With HSE06+D3(BJ), we obtain for an O vacancy near the a-Al₂O₃/monolayer-WSe₂ interface (3-coordinate site (bonded to Al) in a-Al₂O₃, 2.1 Å away from interface 2, electron chemical potential at the single-layer WSe₂ VBM, O₂ molecules as reservoir) (remark: one site in one model; not converged with the cell's size; a lower structure may be missing; not checked against measurements) a defect formation energy in charge state +2 of 6.78 eV.